amorphous HfO2 with 6.7 OH per nm², reaction [C2H5O]* + MoCl5 → Cl* + [C2H5O]MoCl4 at a full inhibitor layer of ethanol (bound by EtOH + OH* → C2H5O* + H2O; 5.9 per nm²), less one molecule per cell,, 1.19 nm² cell by r2SCAN+rVV10 (remark: not checked against measurements; a structure isn't fully relaxed; from a constrained structure, not a true saddle; one patch of a glass that a learned potential made; the top may be a constrained point on the way into the layer) -> transition-state energy referenced to the reactants at infinite separation -0.20 eV
clean W(110) surface, reaction [C2H3O2]* + Mo(C6H6)2 → [C2H3O2]Mo(C6H6)* + C6H6 at a full inhibitor layer of acetic acid (bound by AcOH → C2H3O2* + ½ H2; 7.4 per nm²), 1.48 nm² supercell by r2SCAN+rVV10 (remark: not checked against measurements; a lower path may exist; a structure isn't fully relaxed; from a constrained structure, not a true saddle) -> transition-state energy referenced to the reactants at infinite separation 2.15 eV
a-SiO2 (4.1 OH/nm²), reaction RuCpEt(CO)2 → Ru(C5H5)Et(CO)* + CO (RuCpEt(CO)2 = dicarbonyl(cyclopentadienyl)(ethyl)ruthenium) at a full inhibitor layer of (dimethylamino)trimethylsilane (bound by SiMe3(NMe2) + H* → SiC3H9* + C2H7N; 2.8 per nm²), less one molecule per cell,, 1.45 nm² supercell by r2SCAN+rVV10 (remark: not checked against measurements; one patch of a glass that a learned potential made; the slab has a lower form) -> transition-state energy referenced to the reactants at infinite separation 1.70 eV, activation barrier relative to the adsorbed state 2.40 eV, shift of the transition-state energy by the inhibitor, inhibited less uninhibited surface, each at its best site 0.36 eV, reaction energy to the adsorbed products, relative to the separated reactants 1.45 eV, ΔE_rxn (separated reactants → separated products) 1.68 eV
amorphous Al2O3 with 7.2 OH per nm², reaction [CH3O3S]* + MoO2Cl2 → Cl* + [CH3O3S]MoO2Cl at a full inhibitor layer of methanesulfonic acid (bound by MeSO3H + OH* → CH3SO3* + H2O; 3.6 per nm²), 1.11 nm² cell by r2SCAN+rVV10 (remark: not checked against measurements; from a constrained structure, not a true saddle; one patch of a glass that a learned potential made; the slab has a lower form; the true top may be higher) -> transition-state energy referenced to the reactants at infinite separation 0.10 eV, activation barrier relative to the adsorbed state 1.03 eV
a-Si3N4 with 4.3 NH2/nm² and 4.3 NH/nm², reaction N-H* + Ru(EtCp)(dmpd) → N-Ru(EtCp)* + Hdmpd (Ru(EtCp)(dmpd) = (2,4-dimethylpentadienyl)(ethylcyclopentadienyl)ruthenium) at a full inhibitor layer of butanal (bound by butanal → C4H8O*; 0.9 per nm²), 1.16 nm² supercell by optB88-vdW//r2SCAN+rVV10 (remark: not checked against measurements; from a constrained structure, not a true saddle; its edge-sharing tetrahedra may be unusually reactive; one patch of a glass that a learned potential made; the slab has a lower form) -> transition-state energy referenced to the reactants at infinite separation 0.19 eV, shift of the transition-state energy by the inhibitor, inhibited less uninhibited surface, each at its best site 0.13 eV
clean TiN(100), reaction Ru(EtCp)2 → C14H17Ru* + H* (by C-H scission, on the surface's metal atoms; Ru(EtCp)2 = bis(ethylcyclopentadienyl)ruthenium) at a full inhibitor layer of 1,3-dimethylimidazol-2-ylidene (bound by IMe → C5H7N2* + ½ H2; 3.4 per nm²), 1.78 nm² supercell by optB88-vdW//r2SCAN+rVV10 (remark: not checked against measurements) -> transition-state energy referenced to the reactants at infinite separation 1.16 eV, shift of the transition-state energy by the inhibitor, inhibited less uninhibited surface, each at its best site 0.95 eV
clean Ru(0001) surface, reaction Ru(EtCp)(dmpd) → C14H19Ru* + H* (by C-H scission; Ru(EtCp)(dmpd) = (2,4-dimethylpentadienyl)(ethylcyclopentadienyl)ruthenium) at a full inhibitor layer of aniline (bound by aniline → C6H6N* + ½ H2; 1.9 per nm²), 1.57 nm² supercell by r2SCAN+rVV10 (remark: not checked against measurements) -> transition-state energy referenced to the reactants at infinite separation -0.68 eV, activation barrier relative to the adsorbed state 0.41 eV, shift of the transition-state energy by the inhibitor, inhibited less uninhibited surface, each at its best site 0.97 eV, reaction energy to the adsorbed products, relative to the separated reactants -1.42 eV
clean Cu(111) surface, reaction HfCp2Cl2 → Hf(C5H5)2Cl* + Cl* (HfCp2Cl2 = dichlorobis(cyclopentadienyl)hafnium) at a full inhibitor layer of aniline (bound by aniline → C6H6N* + ½ H2; 5.4 per nm²), less one molecule per cell,, 1.48 nm² supercell by rev-vdW-DF2//r2SCAN+rVV10 (remark: not checked against measurements; a surface atom is drawn up, over an unknown barrier; from a constrained structure, not a true saddle) -> transition-state energy referenced to the reactants at infinite separation 2.15 eV, activation barrier relative to the adsorbed state 2.74 eV, shift of the transition-state energy by the inhibitor, inhibited less uninhibited surface, each at its best site 2.37 eV
clean Mo(110) surface, reaction [O]* + Mo(CO)6 → [O]Mo(CO)5* + CO at a full inhibitor layer of butanoic acid (bound by nPrCOOH → C4H7O* + O* + ½ H2; 3.9 per nm²), less one molecule per cell,, 1.54 nm² supercell by r2SCAN+rVV10 (remark: not checked against measurements; from a constrained structure, not a true saddle) -> transition-state energy referenced to the reactants at infinite separation 0.04 eV, activation barrier relative to the adsorbed state 0.96 eV